Q: What does hybrid DFT (HSE06) give for CdAl₂Te₄ [#31]?
A: The calculated bandgap energy is 2.12 eV.